Compound  System  Functional  Remark  Result
Al3Ti(110) slab with one Sn atom substituted at the Ti site 1.3 Å below its Al-terminated surface  off-site relaxation of Sn  BEEF-vdW on rescaled rev-vdW-DF2 geometries  the same calculation in rev-vdW-DF2 missed its lab check on pure metals  substitution energy (Sn taken from solid α-Sn, Ti returned to solid Ti) 1.74 eV; segregation energy (from the like site 4.0 Å deep, negative if this site is favored) -0.73 eV
substitutional Cl at the Mo site 4.6 Å below the Si-terminated (10-11) surface of hexagonal MoSi2  off-site relaxation of Cl  rev-vdW-DF2  this method missed its lab check on pure metals; a host atom moved far off its site  substitution energy (Cl taken from gaseous HCl minus ½ H2, Mo returned to solid Mo) 5.22 eV
Ni_Mo in the first atomic plane of stepped Mo(321)  -  rev-vdW-DF2  this method missed its lab check on pure metals  substitution energy (Ni taken from ferromagnetic solid Ni, Mo returned to solid Mo) -0.42 eV; segregation energy (from the like site 4.0 Å deep, negative if this site is favored) -1.24 eV
Pt substituting for one Ir atom 4.6 Å beneath the stepped Ir(211) surface  -  r²SCAN+rVV10 on rescaled rev-vdW-DF2 geometries  the same calculation in rev-vdW-DF2 missed its lab check on pure metals  substitution energy (Pt taken from solid Pt, Ir returned to solid Ir) 0.27 eV
one Sb atom replacing one Al atom 4.0 Å under the Al-terminated (110) face of Al3Ta  -  r²SCAN+rVV10 on rescaled rev-vdW-DF2 geometries  the same calculation in rev-vdW-DF2 missed its lab check on pure metals  substitution energy (Sb taken from gaseous SbH3 minus 3/2 H2, Al returned to solid Al) 0.63 eV
single F-for-Ti substitution 1.3 Å deep in the Si-terminated C49-TiSi2(021) slab  axes a < c < b, F relaxes off the site  rev-vdW-DF2  this method missed its lab check on pure metals; the real surface would probably be partly covered by its own adatoms; a host atom moved far off its site; metastable, as the impurity lies lower away from the site  substitution energy (F taken from gaseous HF minus ½ H2, Ti returned to solid Ti) 2.35 eV; segregation energy (from the like site 4.5 Å deep, negative if this site is favored) -1.65 eV
substitutional Al at the Ni site 1.4 Å below the surface of Al-terminated NiAl(100)  -  r²SCAN+rVV10 on rescaled rev-vdW-DF2 geometries  the same calculation in rev-vdW-DF2 missed its lab check on pure metals; the clean slab may be magnetic  substitution energy (Al taken from solid Al, Ni returned to ferromagnetic solid Ni) 1.76 eV
Ag-doped Rh(111) (one substitutional Ag in the topmost layer)  -  RPBE on rescaled rev-vdW-DF2 geometries  the same calculation in rev-vdW-DF2 missed its lab check on pure metals  substitution energy (Ag taken from solid Ag, Rh returned to solid Rh) 0.07 eV; segregation energy (from the like site 4.3 Å deep, negative if this site is favored) -1.14 eV
P-doped Pd(111) (one substitutional P in the topmost layer)  -  rev-vdW-DF2  this method missed its lab check on pure metals  substitution energy (P taken from gaseous PH3 minus 3/2 H2, Pd returned to solid Pd) -1.98 eV; segregation energy (from the like site 4.5 Å deep, negative if this site is favored) -0.70 eV
Ge in place of one Ta atom 2.2 Å below the Ta(110) surface  -  rev-vdW-DF2  this method missed its lab check on pure metals  substitution energy (Ge taken from solid Ge, Ta returned to solid Ta) 0.02 eV; segregation energy (from the like site 4.6 Å deep, negative if this site is favored) 0.38 eV
substitutional Ti at the Cu site 1.0 Å below the Al-terminated θ-CuAl2(001) surface  -  rev-vdW-DF2  this method missed its lab check on pure metals  substitution energy (Ti taken from solid Ti, Cu returned to solid Cu) 0.64 eV; segregation energy (from the like site 3.5 Å deep, negative if this site is favored) -0.56 eV
substitutional Ag at the Si site 4.2 Å below the Ru/Si-terminated CsCl-type RuSi(110) surface  -  RPBE on rescaled rev-vdW-DF2 geometries  the same calculation in rev-vdW-DF2 missed its lab check on pure metals  substitution energy (Ag taken from solid Ag, Si returned to solid Si) 2.94 eV
Sn-doped Pt(111) (one substitutional Sn in the topmost layer)  -  r²SCAN+rVV10 on rescaled rev-vdW-DF2 geometries  the same calculation in rev-vdW-DF2 missed its lab check on pure metals  substitution energy (Sn taken from solid α-Sn, Pt returned to solid Pt) -2.30 eV; segregation energy (from the like site 4.6 Å deep, negative if this site is favored) -0.80 eV
N in place of one Al atom 4.2 Å below the Al/Ru-terminated RuAl(110) surface  N relaxes off the site  RPBE on rescaled rev-vdW-DF2 geometries  the same calculation in rev-vdW-DF2 missed its lab check on pure metals  substitution energy (N taken from gaseous NH3 minus 3/2 H2, Al returned to solid Al) 4.84 eV
one P atom filling a single Si vacancy 2.5 Å beneath the Ni/Si-terminated (111) facet of NiSi  unit cell with b < a < c  BEEF-vdW on rescaled rev-vdW-DF2 geometries  the same calculation in rev-vdW-DF2 missed its lab check on pure metals  substitution energy (P taken from gaseous PH3 minus 3/2 H2, Si returned to solid Si) -0.04 eV; segregation energy (from the like site 4.9 Å deep, negative if this site is favored) -0.06 eV
one F atom replacing one Si atom 1.9 Å under the Si-terminated (10-12) face of TaSi2  off-site relaxation of F  r²SCAN+rVV10 on rescaled rev-vdW-DF2 geometries  the same calculation in rev-vdW-DF2 missed its lab check on pure metals  substitution energy (F taken from gaseous HF minus ½ H2, Si returned to solid Si) 1.54 eV; segregation energy (from the like site 4.2 Å deep, negative if this site is favored) -1.48 eV